Calculated properties

Formula; Space group; System; Theory; Remark; Result
TiIrGe; Pnma; r2SCAN structure, axes b < a < c; r²SCAN; -; "product ρλ of resistivity and mean free path (constant mean free path, along a) 22.6 ×10⁻¹⁶ Ω m²; product ρλ of resistivity and mean free path (constant mean free path, along b) 18.8 ×10⁻¹⁶ Ω m²; product ρλ of resistivity and mean free path (constant mean free path, along c) 12.6 ×10⁻¹⁶ Ω m²; product ρλ of resistivity and mean free path (constant mean free path, from the conductivity's mean over directions) 17.0 ×10⁻¹⁶ Ω m²"
amorphous Al2O3 surface with an OH density of 7.2 nm⁻²; -; reaction O-H* + HfCp2Me2 → O-Hf(C5H5)Me2* + CpH (HfCp2Me2 = bis(cyclopentadienyl)dimethylhafnium), simulation cell cross-section 1.11 nm²; optB88-vdW//r2SCAN+rVV10; "r2SCAN+rVV10 missed its lab check on barriers; a lower path may exist; includes a surface proton's move; one patch of a glass that a learned potential made; the slab has a lower form"; activation barrier (from the adsorbed state) 0.70 eV
planar-constrained hexagonal h-GaN with 33.3% of the cations replaced by In; -; film constrained in plane to the (0001) net of the wurtzite phase, equibiaxial strain 0%, alloy modeled by one Ga32In16N48 SQS; r2SCAN+rVV10; -; "volume per cation site 24.77 Å³; c/a ratio 1.599; mean in-plane stress (positive if tensile) -15.8 GPa"
ZB InP; -; I_P defect, q = +2; r2SCAN + T-matrix; "not checked against measurements; the defect's scattering is probably a little low; a weak resonance can come from the cell's size"; resonant phonon-scattering frequency 3.1 THz
unmodified β-Ga2O3(010) surface; -; reaction Ga* + CH3COOH(g) → Ga(CH3COO)* + H* (on O) at a top Ga atom (originally bonded to 3 O), 1.37 nm^2 surface supercell; r2SCAN+rVV10; "not checked against measurements; the surface is metastable, as it has a lower form"; reaction energy of the ligand's uptake -3.59 eV
gas-phase dissociative electron attachment e⁻ + SiMe2(OSiMe3)2 → (CH3)3SiOSi(CH3)2OSi(CH2)(CH3)2⁻ + H; -; parent molecule: octamethyltrisiloxane; B2GP-PLYP-D3(BJ)//ωB97X-D3(BJ); not checked against measurements; thermochemical threshold energy at 0 K 2.93 eV
ion-pair production in the gas phase (e + YCl3(NH3) → NH3⁺ + YCl3⁻ + e); -; -; ωB97M-V//ωB97X-D3(BJ); not checked against measurements; thermochemical threshold energy at 0 K 10.13 eV
cuprite (Cu2O); -; Cl_i defect, chemical potentials referenced to the elemental phases; r2SCAN with HSE06 band edges; "a lower state may be missing; not checked against measurements"; "formation energy with Fermi level in mid gap 0.68 eV; most stable charge with Fermi level in mid gap 0.00 e"
the reaction CH3CHCH2* → CH2CHCH2* + H* on Rh(211); -; -; RPBE//rev-vdW-DF2; not checked against measurements; reaction energy (each species adsorbed separately) -0.37 eV
isolated Sc⁰–Ga⁰ atom pair; -; most stable electronic state found, E = 0 for the dissociated atoms; scalar-relativistic CCSD(T); not checked against measurements; "interaction energy (0.2 Å apart) 11867.1 eV; interaction energy (0.25 Å apart) 7219.2 eV; interaction energy (0.3 Å apart) 4663.7 eV; interaction energy (0.35 Å apart) 3185.5 eV; interaction energy (0.4 Å apart) 2278.3 eV; interaction energy (0.45 Å apart) 1646.3 eV"
InGaZnO4 (amorphous); -; "O atom (bonded to 2 Ga and 1 Zn; 2.74 Å from the defect) at interstitial H (charge -1; as a hydroxyl; nearest metals Ga at 2.2 Å, Ga at 2.5 Å, Ga at 2.7 Å, Zn at 2.8 Å and In at 3.0 Å)"; r²SCAN; "not checked against measurements; a learned potential made the glass; metals trap two of the electrons, and in HSE06 such forms are almost never as stable as charge +1; includes a lasting rearrangement of the glass; without the cell's charged background, about 0.2 eV higher per unit of positive charge; with the core hole its sign may differ"; "initial-state O 1s binding-energy shift (relative to its element's mean in the defect-free film) -0.39 eV; initial-state O 1s binding-energy shift (relative to the same atom without the defect) -0.24 eV"
wurtzite-type GaN substituted with beryllium on 18.8% of the cation sites and compensating nitrogen vacancies on 6.25% of the nitrogen sites; -; zero stress, one Ga39Be9N45 special quasirandom structure (SQS); r2SCAN+rVV10; not checked against measurements; "static permittivity perpendicular to c (at fixed strain) 9.16; static permittivity along c (at fixed strain) 10.37"
zinc-blende ZnS(110), with one H2S for each top Zn, a third of them split into SH and H; -; adsorbed product of the step S-H* + MoO2Cl2 → S-MoO2Cl* + HCl, at a coverage of 0.82/nm²; r2SCAN on r2SCAN+rVV10 geometries; "the surface is metastable, as it has a lower form; the product may have lower forms"; shift of the vacuum level by the adsorbate (relative to the adsorbate-free surface) 0.69 eV
In-Ga-Zn oxide (amorphous, 5:1:3 metal atomic ratio); -; "O atom (bonded to 1 In, 1 Ga and 1 Zn; to 2 In, 1 Ga and 1 Zn without the defect; 3.28 Å from the defect) at interstitial H (charge +1; as a hydroxyl; nearest metals Zn at 2.6 Å, In at 2.8 Å, Zn at 2.8 Å, In at 2.9 Å and Ga at 3.0 Å)"; LAK on r2SCAN geometries; "such values missed their lab check; a learned potential made the glass; includes a lasting rearrangement of the glass"; quadrupole coupling C_Q of ¹⁷O 4.21 MHz
the gas-phase dissociative electron attachment e⁻ + HfCl(NMe2)3 → HfCl(NMe2)2⁻ + NMe2; -; -; PBE0-D3(BJ)//ωB97X-D3(BJ); not checked against measurements; thermochemical threshold energy at 0 K 3.69 eV
amorphous In-Zn-O with In:Zn = 1:3; -; "Zn atom (bonded to 4 O; 3.55 Å from the defect) at an O vacancy holding one H (charge +1; as H on metal; the missing O was bonded to 1 In and 3 Zn; nearest metals Zn at 1.9 Å, Zn at 2.0 Å, In at 2.3 Å, Zn at 2.4 Å and Zn at 3.1 Å)"; LAK on r2SCAN geometries; "such values missed their lab check; a learned potential made the glass; the sign means little, as η is near 1"; quadrupole coupling C_Q of ⁶⁷Zn -21.9 MHz
bare (0001) face of ruthenium; -; "reaction [C4H9S]* + TiCl4 → Cl* + [C4H9S]TiCl3 at a full inhibitor layer of butanethiol (bound by BuSH → C4H9S* + ½ H2; 5.7 per nm²), less one molecule per cell,, simulation cell cross-section 1.57 nm²"; r2SCAN+rVV10; "not checked against measurements; from a constrained structure, not a true saddle; the products lie above the transition state; the top may be a constrained point on the way into the layer"; transition-state energy (relative to the separated reactants) -0.33 eV
fragmentation Ta(CH3)3(a) → Ta(CH3)2(a) + CH3(a) on (10-11)-oriented ε-TaN with nitrogen termination; -; -; rev-vdW-DF2; -; "Ta-C distance in the transition state (breaking bond) 3.00 Å; magnitude of the transition state's imaginary frequency (rigid slab) 57 cm-1; net Bader charge on the adsorbate in the transition state 0.19 e; zero-point correction to the forward barrier 0.01 eV"
W in place of one Pd atom 4.5 Å below the Pd(111) surface; -; -; rev-vdW-DF2; this method missed its lab check on pure metals; substitution energy (W taken from solid W, Pd returned to solid Pd) -1.46 eV
bulk crystalline LaF3; P-3c1; etch reaction LaF3(s) + H2O(g) → LaF2(OH)(g) + HF(g); ωB97M-V//r2SCAN+rVV10; only r2SCAN+rVV10 has a lab check's verdict; overall reaction energy per atom removed 5.41 eV
the gas-phase dissociation InMe3(NH3)⁺ → InMe3 + NH3⁺; -; -; ωB97M-V//ωB97X-D3(BJ); not checked against measurements; dissociation energy at 0 K 3.27 eV
As at the P site of monolayer black phosphorus (free-standing); -; -; rev-vdW-DF2; -; most stable charge with Fermi level in mid gap 0.00 e
freestanding (111)-oriented ZrO2 thin film 3 cation layers thick, cut from the ferroelectric orthorhombic Pca2_1 phase; -; c as the polar axis, uptake of 4 H2O per surface in a 46 Å² cell; one-shot HSE06 on r2SCAN+rVV10 orbitals and geometries; "not checked against measurements; some molecules are loosely bound and turn easily; sensitive to the arrangement of H"; change in ionisation energy from the bare film (from the bulk band edge, mean of both faces) -1.46 eV
O vacancy–F complex near the amorphous Al2O3/bixbyite In2O3(001) interface; -; in the bixbyite In2O3 region, d = 4.7 Å from interface 1; r²SCAN; "one site in one model; shallow levels aren't counted"; stable charge across the gap of bixbyite In2O3 1 e
amorphous WO3 with 4.1 OH per nm² (a model of tungsten's native oxide); -; reaction O-H* + HfCpCl3 → O-HfCl3* + CpH (HfCpCl3 = trichloro(cyclopentadienyl)hafnium), 1.46 nm² cell; r2SCAN+rVV10; "this method missed its lab check on barriers; one patch of a glass that a learned potential made"; "activation barrier (from the adsorbed state) 0.90 eV; transition-state energy (relative to the separated reactants) -0.32 eV"
amorphous In-Zn-O with In:Zn = 2:1; -; "In atom (bonded to 5 O; 3.21 Å from the defect) at interstitial H (charge +1; as a hydroxyl; nearest metals Zn at 2.7 Å, In at 2.7 Å, In at 2.9 Å, Zn at 3.0 Å and In at 3.2 Å)"; r²SCAN; "not checked against measurements; a learned potential made the glass; without the cell's charged background, about 0.2 eV higher per unit of positive charge; with the core hole its sign may differ"; "initial-state In 1s binding-energy shift (relative to its element's mean in the defect-free film) -0.06 eV; initial-state In 1s binding-energy shift (relative to the same atom without the defect) 0.02 eV"
the transition state of the gas-phase silylation CoCl2 + SiH4 → Co(SiH3)Cl + HCl; -; quartet path; ωB97X-D3(BJ); -; "Co-Cl distance (breaking bond) 2.40 Å; Co-Cl Mayer bond order (breaking bond) 0.50; H-Si distance (breaking bond) 2.13 Å; H-Si Mayer bond order (breaking bond) 0.18; Co-Si distance (forming bond) 2.46 Å; Co-Si Mayer bond order (forming bond) 0.77"
a shorted capacitor of wurtzite Al0.67Sc0.33N (0001) between N-ended NbN(111) electrodes; -; 8 cation planes thick, ordered alloy with zigzag chains of the rarer cation, rock-salt NbN strained to fit the film, abrupt single-domain model; PBEsol with a finer k-mesh on r2SCAN+rVV10 geometries; "the same calculation in HSE06 missed its lab check; the electrode is strained by up to 5.0%; an electrode reconstructed"; "electron barrier (interface that the polarization points away from) 1.39 eV; electron barrier (interface that the polarization points toward) 1.27 eV; hole barrier (interface that the polarization points away from) 1.46 eV; hole barrier (interface that the polarization points toward) 1.57 eV"
(101) surface of α-cristobalite SiO2 with a single-silanol density of 4.9 nm⁻²; -; "C atom (in C9H22N3, which has no bond to the surface; bonded to 3 N) of reacted N,N'-diisopropyl-N'',N''-dimethylguanidine (turned into C9H22N3 (with H from the slab, with no bond to the surface)), at a coverage of 0.61/nm²"; PBEsol ΔSCF on r2SCAN+rVV10 geometries; "not checked against measurements; other products may be lower"; core-level C 1s binding-energy shift (relative to C bonded to 3 N in gaseous Hguan) 1.72 eV
AlN (10-10) surface, NH2:Al = 1:1 and H:N = 1:1 in the top layer, NH2 on Al and H on N; -; reaction N-H* + Hf(NEtMe)4 → N-Hf(NEtMe)3* + HNEtMe (first ligand exchange), periodic surface cell, 0.93 nm²; rev-vdW-DF2//r2SCAN+rVV10; "r2SCAN+rVV10 missed its lab check on barriers; crowded by its periodic images"; "activation barrier (from the adsorbed state) 0.80 eV; transition-state energy (relative to the separated reactants) -0.17 eV; reverse barrier (from the adsorbed products) 0.39 eV; overall barrier (largest rise from any state to a later one, desorption included) 0.80 eV"
otherwise H-covered Si0.5Ge0.5(001)-2×1; -; reaction SiHCl3(g) → SiHCl2* + Cl* (dissociative adsorption) at the two atoms of one dimer (bare Si and bare Si), 2.46 nm² cell; rev-vdW-DF2//r2SCAN+rVV10; "not checked against measurements; one random arrangement of the alloy"; "adsorption energy before reaction (negative if bound) -0.40 eV; reaction energy (from the separated reactants to the product) -2.23 eV"
surface reaction MoI4* + H* → MoI3* + HI* on the Si-terminated (112) surface of tetragonal MoSi2; -; -; rev-vdW-DF2; "close to its periodic image, so may depend on the cell's size; further bonds break past the saddle"; "Mo-I distance in the transition state (breaking bond) 4.69 Å; I-H distance in the transition state (forming bond) 1.80 Å; magnitude of the transition state's imaginary frequency (rigid slab) 95 cm-1; net Bader charge on the adsorbate in the transition state -0.58 e; zero-point correction to the forward barrier -0.10 eV"